First-principles data

crystal & space group & system & theory & remark & result & experimental value \\
\hline
ordered Cs0.5Li1.5S & P-3m1 & - & GGA-PBE & - & electron effective mass 0.44 m0 & - \\
molybdenum tungsten oxide (Mo2WO9) & Cmmm & - & r²SCAN & - & arithmetic mean of the Voigt and Reuss shear moduli 115.3 GPa; Hill Young's modulus E_H 285.7 GPa; Poisson's ratio ν_H in the Hill approximation 0.239; longitudinal wave velocity of the polycrystalline aggregate 8.341 km s⁻¹; shear sound speed (polycrystalline) 4.887 km s⁻¹; Debye temperature from elastic constants 655.7 K & - \\
HfWN2 & P-6m2 & - & GGA-PBE & - & lattice constant a 3.654 Å; cell parameter along the c axis 4.401 Å; ρ 12.74 g/cc; mean nearest-neighbour (NN) spacing 2.109 Å; shortest interatomic distance d_min 2.109 Å & - \\
β-silicon nitride & - & (0001) facet, 4.4 Å film & AM05 & - & ionisation energy 5.76 eV & - \\
Al4AsN3 & Pm-3m & - & PET-OMAD-S (machine-learned potential) & doubtful: the cell and its end members may not have kept one structure & E_mix (ref. AlN and AlAs, both Fm-3m) 764.5 meV atom⁻¹ & - \\
cadmium(II) oxide (CdO) & P42/mnm & point defect F(O), 1 in 16 & SevenNet-l3i5+D3(BJ) (machine-learned potential) & - & substitution energy E_sub -1.28 eV & - \\
magnesium nickel silver germanide (MgNi2AgGe2) & Pmn21 & (100) facet, 4.0 Å film & GGA-PBE & - & surface energy σ 0.98 J/m2 & - \\
gallium(III) oxide (Ga2O3) & R-3 & (11-20) facet, 10.2 Å film & PBE+D3 & - & calculated bandgap energy 1.99 eV & bulk Ga2O3 (C2/m): band gap = 4.9 eV (bulk) \\
Zr2CN & P-3m1 & P substituting for C (site 2 of 2), 1 in 9 & GGA-PBE & - & substitution energy E_sub 0.41 eV & - \\
PbMgSeTe & R3m & neutral point defect Se(Pb), 28-atom cell, from the pure elements & GGA-PBE & doubtful & defect formation enthalpy ΔH_f 1.99 eV & - \\
wurtzite SiGe & P63mc & (10-10) surface, 16.9 Å film, hydrogen-capped & GGA-PBE & - & CBM depth below vacuum 3.65 eV & - \\
indium gallium nitride (InGa2N3) & Cm & (010) facet, 15.0 Å film & PBE+D3(BJ) & doubtful: it includes the strain energy of another functional's geometry & surface energy σ 1.77 J/m2 & - \\
Zr2TiSi3O12 & P2 & - & LDA & - & average volume per atom 15.1 Å³/atom & - \\
Mg2TiGeO6 & R3 & - & GGA-PBEsol & - & electron effective mass 1.41 m0 & - \\
Ga2S2Se & Cc & (010) facet, 6.6 Å film & HSE06@PBE & - & calculated bandgap energy 2.95 eV & - \\
Cd4S3Se & P3m1 & (11-20) surface, 4.2 Å film & PET-OMAD-S (machine-learned potential) & - & surface energy σ 0.32 J/m2 & - \\